First-principles data

scheelite-type SrZnF4(001)/cubic SrMnO3(100) heterojunction
functional: r2SCAN+rVV10 with HSE06 band edges
valence band offset E_v(SrZnF4) − E_v(SrMnO3): -1.01 eV
conduction band offset E_c(SrZnF4) − E_c(SrMnO3): 4.70 eV

rhombohedral Ti2O3(01-12) on an orthorhombic Gd3NbO7(010) substrate
functional: r2SCAN+rVV10
minimum distance across the interface d_min: 1.82 Å
interface dipole potential: -0.434 eV

α-CdP2(100) on an orthorhombic Na2S5(001) substrate
functional: r2SCAN+rVV10
ideal work of separation (W_sep): 0.466 J/m2
minimum distance across the interface d_min: 2.62 Å
interface dipole potential: 0.875 eV

ZrTa2N (P4/nmm)
functional: DFT (r2SCAN)
formation energy per atom: -0.9 eV/atom

orthorhombic PtGe(001) on a tetragonal WO3(001) substrate
functional: r2SCAN+rVV10
minimum distance across the interface d_min: 1.81 Å
interface dipole potential: -1.58 eV

orthorhombic Pd3Te2(010) on a CaCu5-type ThIr5(10-10) substrate
functional: r2SCAN+rVV10
ideal work of separation (W_sep): 2.83 J/m2
minimum distance across the interface d_min: 2.63 Å
contact potential difference Φ(Pd3Te2) − Φ(ThIr5): 1.18 eV

orthorhombic Ag3Sn(100) on a cubic ZrO2(111) substrate
functional: r2SCAN+rVV10
remark: this method failed a lab check: work of separation
ideal work of separation (W_sep): 0.576 J/m2

GeSi7 (R3m)
functional: HSE06 with spin-orbit coupling where it matters, over all directions
CBM effective mass: 0.28 m₀

trigonal MgAl2C2(10-11) on a fergusonite GdNbO4(110) substrate
functional: r2SCAN+rVV10
ideal work of separation (W_sep): 1.43 J/m2
minimum distance across the interface d_min: 1.83 Å
interface dipole potential: 1.58 eV

P63/m Nb3Te4(11-20) on P63/mcm Ti5Si3(0001)
functional: r2SCAN+rVV10
ideal work of separation (W_sep): 1.83 J/m2
minimum distance across the interface d_min: 2.61 Å
contact potential difference Φ(Nb3Te4) − Φ(Ti5Si3): 1.73 eV

CdS0.875Te0.125/CdS0.5625Se0.4375 interface, coherently strained to (001)-oriented InP
functional: HSE06 with spin–orbit coupling
conduction band offset E_c(CdS0.5625Se0.4375) − E_c(CdS0.875Te0.125): -0.0576 eV
valence band offset E_v(CdS0.875Te0.125) − E_v(CdS0.5625Se0.4375): 0.128 eV
theoretical E_g(CdS0.875Te0.125): 1.63 eV
theoretical E_g(CdS0.5625Se0.4375): 1.70 eV

fcc Au(100) contact to trigonal La2O3(01-11), fit 3
functional: r2SCAN+rVV10 with HSE06 band edges
remark: this method failed a lab check: a barrier's change between two metals on one substrate
barrier height Φ_Bn: 3.01 eV
barrier height Φ_Bp: 2.26 eV

TiN(001) in contact with MoN-ended MoN(11−20)
functional: r2SCAN+rVV10
interface spacing: 2.00 Å

tetragonal Ag2InGaS4 (I-4)
functional: DFT (r2SCAN)
rigidity modulus: 17 GPa
E-modulus: 48 GPa

Fm-3m NaF(100) on P63/mmc InGaO3(10-12)
functional: r2SCAN+rVV10 with HSE06 band edges
valence band offset E_v(NaF) − E_v(InGaO3): -2.77 eV
conduction band offset E_c(NaF) − E_c(InGaO3): 2.77 eV

orthorhombic W2C(010) contact to orthorhombic RuAs2(010)
functional: r2SCAN+rVV10 with HSE06 band edges
remark: this method failed a lab check: a barrier's change between two metals on one substrate
barrier height Φ_Bn: 0.0193 eV
barrier height Φ_Bp: 0.979 eV

orthorhombic Ag3Sn(001) contact to δ-ZnCl2(110)
functional: r2SCAN+rVV10 with HSE06 band edges
remark: this method failed a lab check: a barrier's change between two metals on one substrate
barrier height Φ_Bn: 2.06 eV
barrier height Φ_Bp: 3.51 eV

Ge0.875Sn0.125/Si0.90625Sn0.09375 on Ge0.9Sn0.1(001)
functional: HSE06 with spin–orbit coupling
valence band offset E_v(Ge0.875Sn0.125) − E_v(Si0.90625Sn0.09375): 0.459 eV
theoretical E_g(Ge0.875Sn0.125): 0.280 eV
theoretical E_g(Si0.90625Sn0.09375): 0.307 eV

cubic InP(100)/rhombohedral GeTe(11-20) heterojunction
functional: r2SCAN+rVV10 with HSE06 band edges
valence band offset E_v(InP) − E_v(GeTe): -0.797 eV
conduction band offset E_c(InP) − E_c(GeTe): -0.121 eV

Pmc21 ScAlN2(010) [wurtzite (10-10)] on Fd-3m Si(110), fit 3
functional: r2SCAN+rVV10
ideal work of separation (W_sep): 2.03 J/m2
minimum distance across the interface d_min: 1.82 Å
interface dipole potential: -3.28 eV

Si0.625Ge0.375/Si0.5Ge0.5 interface, coherently strained to (001)-oriented Si0.5Ge0.5
functional: HSE06 with spin–orbit coupling
conduction band offset E_c(Si0.5Ge0.5) − E_c(Si0.625Ge0.375): 0.126 eV
valence band offset E_v(Si0.625Ge0.375) − E_v(Si0.5Ge0.5): -0.0778 eV
theoretical E_g(Si0.625Ge0.375): 0.920 eV
theoretical E_g(Si0.5Ge0.5): 0.968 eV

monoclinic ScTaO4(110)/cubic MgSe2(110) heterojunction
functional: r2SCAN+rVV10 with HSE06 band edges
valence band offset E_v(ScTaO4) − E_v(MgSe2): -2.45 eV
conduction band offset E_c(ScTaO4) − E_c(MgSe2): 0.678 eV

tetragonal Ti5Si4(001) on a cubic Si(111) substrate
functional: r2SCAN+rVV10
remark: this method failed a lab check: work of separation
ideal work of separation (W_sep): 2.86 J/m2

Hf3Rh on amorphous SiO2
functional: r2SCAN with HSE06 band edges
remark: a learned potential made the glass; doubtful
barrier height Φ_Bp: 5.53 eV